According to r²SCAN, chernovite (YAsO4) has a G of 60 GPa and a tensile modulus of 157 GPa. At the r²SCAN level, the (100) surface of Pt4Zr3Sb4 (#121) shows a surface formation energy of 1.42 J/m2.